Simulation summary

| Compound | Case | Functional | Remark | Result |
|---|---|---|---|---|
| amorphous InGaZnO4 with 6.9 OH groups/nm² | surface O atom (bonded to H and Ga, and to Ga of the adsorbate; donating an H bond to O; 0.2 Å below the adsorbate-free surface's top heavy atom) beside intact adsorbed GaCl3, coverage 0.86 per nm² | r2SCAN+rVV10 | one small patch, and a learned potential made the glass; the surface is metastable, as it has a lower form; at best metastable, as a reacted form is lower | O–H bond length 1.01 Å; O–Ga bond length 1.85 Å; O–Ga(ads) bond length 1.89 Å; H···O distance of the donated hydrogen bond 1.64 Å |
| (101) face of alpha-cristobalite SiO2 carrying 4.9 hydroxyls per square nanometre as single silanols | surface O atom (bonded to H and Si, and to Hf of the adsorbate; level with the adsorbate-free surface's top heavy atom) beside the adsorbed product of the step O-H* + Hf(OiPr)4 → O-Hf(OiPr)3* + iPrOH, coverage 0.61 per nm² | r2SCAN+rVV10 | the product may have lower forms | O–H bond length 0.97 Å; O–Si bond length 1.66 Å; O–Hf(ads) bond length 2.40 Å |
| amorphous Al2O3 with 7.2 OH per nm² | surface O atom (bonded to H and 2 Al; donating an H bond to O; 2.5 Å below the adsorbate-free surface's top heavy atom) beside intact adsorbed BF3, coverage 0.90 per nm² | r2SCAN+rVV10 | one small patch, and a learned potential made the glass; the surface is metastable, as it has a lower form; a bond of the surface opens | O–H bond length 1.01 Å; smallest bond length d(O–Al) 1.79 Å; longest O–Al bond 1.80 Å; H···O distance of the donated hydrogen bond 1.67 Å |
| amorphous HfO2 with 6.7 OH groups/nm² | surface O atom (bonded to H and Hf, and to Zr of the adsorbate; level with the adsorbate-free surface's top heavy atom; one of 2 alike) beside reacted Zr(NMe2)4 (turned into C8H25N4Zr (with H from the slab, on Hf and O)), coverage 0.84 per nm² | r2SCAN+rVV10 | one small patch, and a learned potential made the glass; other products may be lower | O–H bond length 0.97 Å; O–Hf bond length 2.18 Å; O–Zr(ads) bond length 2.21 Å |
| pristine MgO(100) | surface O atom (bonded to H and 5 Mg; donating an H bond to Cl; 0.1 Å above the adsorbate-free surface's top heavy atom) beside reacted HCl (split into Cl (on Mg) and H (on O)), coverage 0.71 per nm² | r2SCAN+rVV10 | other products may be lower | O–H bond length 1.01 Å; smallest bond length d(O–Mg) 2.09 Å; longest O–Mg bond 2.35 Å; H···Cl distance of the donated hydrogen bond 1.92 Å |
| Si(100)-(2×1), with one Cl on each dimer atom | O atom (in H2O, which has no bond to the surface; bonded to 2 H; donating an H bond to Cl) of reacted H2O2 (split into H2O (with no bond to the surface) and O (on Si)), coverage 0.85 per nm² | r2SCAN+rVV10 | other products may be lower | O–H bond length 0.96 Å; H···Cl distance of the donated hydrogen bond 2.58 Å; vertical distance above the highest heavy atom of the adsorbate-free surface 0.4 Å |
| hydroxyl-covered wurtzite-type ZnO(0001) bearing 5.6 bridge-bonded OH groups per square nanometer | surface O atom (bonded to H and Zn, and to Zn of the adsorbate; 0.6 Å above the adsorbate-free surface's top heavy atom) beside the adsorbed product of the step O-H* + ZnEt2 → O-ZnEt* + C2H6, coverage 0.92 per nm² | r2SCAN+rVV10 | the slab has an unscreened polarization field; the product may have lower forms | O–H bond length 0.96 Å; O–Zn bond length 1.98 Å; O–Zn(ads) bond length 2.02 Å |